Calculated properties

Al1 As4 Cu1 Si2 (No. 82), temperature: 300 by Boltzmann equation in PET-MAD (on a structure that the potential relaxed and DFT didn't) => MLIP-BTE ⟨κ_lat⟩ at 300 K 23.10 W/(m K), largest principal value of the lattice thermal conductivity tensor at 300 K (machine learning interatomic potential, phonon BTE) 23.80 W/(m K), lowest directional lattice thermal conductivity at 300 K from the Boltzmann transport equation with a machine-learning interatomic potential 21.6 W/(m K), κ_L,max/κ_L,min at 300 K (MLIP, BTE) 1.10, isotropic average of κ_l at 300 K in the absence of isotopic disorder (MLFF-based Boltzmann transport calculation) 23.40 W/(m K), mode-averaged relative phonon linewidth ⟨Γ/ω⟩ (MLFF + BTE, 300 K) 0.6 %